{"formula": "pristine (10-10)-oriented slab of wurtzite-phase ZnO", "case": "Cl atom (in Cl3Si; bonded to Si, and to Zn of the surface) of the adsorbed product of the step SiCl3* → SiCl2* + Cl* (earlier: Si2Cl6 dissociates at its bond to SiCl3; SiCl3 = trichlorosilyl), adsorbate coverage of 0.75 per nm²", "xc": "r2SCAN on r2SCAN+rVV10 geometries", "remark": "the product may have lower forms", "ground-state QTAIM charge of Cl [e]": -0.69, "Bader atomic charge q(Cl) in the core-hole final state, hole charge counted [e]": -0.01, "Bader electron gain ΔN of the adsorbate in response to core ionization (overestimates the transferred charge)": 0.27}
{"formula": "SiON wet-etch step in which H3PO4 and H3O⁺ jointly cleave the Si-N bond of the model cluster Si(OSiH3)2(NH2)-NHSiH3 in water", "case": "3 extra explicit H2O, [preassociated etchant] = 1 M, associative mechanism", "xc": "ωB97M-V/SMD//B3LYP-D4", "remark": "this method missed its lab check; the change with temperature is unreliable; probably overstates the barrier, as another protonated group would leave first; ωB97M-V's Si-N barriers are far below those from measured etch rates", "maximum Gibbs energy rise from the reactants or any minimum to a later transition state at 80 °C [kJ/mol]": 18.4, "decadic logarithm of the Eyring–Polanyi rate per bond in s⁻¹ at 80 °C with the pre-formed etchant complex at 1 mol dm⁻³": 10.2, "maximum Gibbs energy rise from the reactants or any minimum to a later transition state at 160 °C [kJ/mol]": 26.5, "decadic logarithm of the Eyring–Polanyi rate per bond in s⁻¹ at 160 °C with the pre-formed etchant complex at 1 mol dm⁻³": 9.8}
{"formula": "gaseous MoCl3(OtBu)", "case": "name: (tert-butoxo)trichloromolybdenum", "xc": "binary-encounter-Bethe (BEB) theory on G0W0 levels//ωB97X-D3(BJ)", "remark": "not checked against measurements", "total cross section for ionization by electron impact at 10 eV [Å²]": 0.211, "total cross section for ionization by electron impact at 12 eV [Å²]": 0.704, "total cross section for ionization by electron impact at 15 eV [Å²]": 3.72, "total cross section for ionization by electron impact at 20 eV [Å²]": 10.2, "total cross section for ionization by electron impact at 30 eV [Å²]": 19.3, "total cross section for ionization by electron impact at 50 eV [Å²]": 26.5}
{"formula": "Co(0001) + 19.0 H/nm² (adsorbed on the bare surface)", "case": "0.63 nm² slab cell", "xc": "r2SCAN+rVV10", "mean Bader charge (added H bonded to 3 Co, in an hcp hollow) [e]": -0.32, "mean H-Co bond length (added H bonded to 3 Co, in an hcp hollow) [Å]": 1.715}